[r²SCAN] LaPdGe2 [Cmcm]: permittivity at 633 nm (ε1) = 0.27, permittivity at 633 nm (ε2) = 15
[r²SCAN] CaZn5 [Cmcm]: permittivity at 633 nm (ε1) = -1.2, permittivity at 633 nm (ε2) = 28
[r²SCAN] LaScPt2Ga [I-4m2]: permittivity at 633 nm (ε1) = -2.0, permittivity at 633 nm (ε2) = 14
[r²SCAN] TaFeIr2 [P4/mmm]: permittivity at 633 nm (ε1) = 13, permittivity at 633 nm (ε2) = 25
[r²SCAN] Y6Mg23Zn [Fm-3m]: permittivity at 633 nm (ε1) = -11, permittivity at 633 nm (ε2) = 21
[r²SCAN] CoRh2Al8 [Immm]: permittivity at 633 nm (ε1) = 6.5, permittivity at 633 nm (ε2) = 18
[r²SCAN] Hf3Mo3AsP2 [P-62m]: permittivity at 633 nm (ε1) = 23, permittivity at 633 nm (ε2) = 23
[r²SCAN] Sc2Au8Al [Immm]: permittivity at 633 nm (ε1) = -4.6, permittivity at 633 nm (ε2) = 21
[r²SCAN] NbIrAl2 [P4/mmm]: permittivity at 633 nm (ε1) = 1.8, permittivity at 633 nm (ε2) = 21
[r2SCAN+rVV10] Y6As2Te3S [C2/m]: permittivity at 633 nm (ε1) = 2.1, permittivity at 633 nm (ε2) = 6.4
[r²SCAN] ordered SrIn0.8Al0.2 [P4/mmm]: permittivity at 633 nm (ε1) = -8.0, permittivity at 633 nm (ε2) = 10
[r²SCAN] Zr3Bi [P21/m]: permittivity at 633 nm (ε1) = 4.0, permittivity at 633 nm (ε2) = 19
[r²SCAN] Ti5Si [P-62m]: permittivity at 633 nm (ε1) = 0.21, permittivity at 633 nm (ε2) = 25
[r²SCAN] Y2CuAl3 [P3m1]: permittivity at 633 nm (ε1) = -5.1, permittivity at 633 nm (ε2) = 18
[r²SCAN] Rh2PdSn [P4/mmm]: permittivity at 633 nm (ε1) = -7.0, permittivity at 633 nm (ε2) = 28
[r2SCAN+rVV10] BiSn5Se6 [C2/m]: permittivity at 633 nm (ε1) = 13, permittivity at 633 nm (ε2) = 42